DFT results

* orthorhombic Bi3Sr6O (space group Cmc21), (111) face: r²SCAN+rVV10 surface energy 0.53 J/m²
* tetragonal Cu2TbSi2 (space group I4/mmm), (114) face: r²SCAN surface energy 1.65 J/m²
* rhombohedral GeSbTe2I (space group R-3m), (0001) face: r²SCAN surface energy 0.03 J/m²
* L12 trinickel aluminide, (221) face: r²SCAN surface energy 2.38 J/m²
* FeWN2 (space group P63/mmc), (0001) surface: r²SCAN surface energy 1.62 J/m²
* Sr3Ca(O2)4 (space group P4/mmm), (201) surface: r²SCAN (remark: perhaps lowered by a distortion) surface energy 1.06 J/m²
* orthorhombic cesium monouranate (space group Pnma), (112) face: r²SCAN+rVV10 (remark: perhaps lowered by a distortion) surface energy 0.37 J/m²
* SrLaPrCo2ThO8 (space group Cm), (11-1) surface: r²SCAN (remark: may be polar) surface energy 1.03 J/m²
* OsIr2 (space group P-3m1), (0001) surface: r²SCAN+rVV10 surface energy 2.77 J/m²
* tetragonal Mg4BaSi2 (space group P42/mnm), (211) face: r²SCAN surface energy 0.74 J/m²
* NiPd3 (space group P4/nmm), (102) surface: r²SCAN surface energy 1.75 J/m²
* cubic BiCs3O3 (space group P213), (111) face: r²SCAN (remark: may be polar) surface energy 0.28 J/m²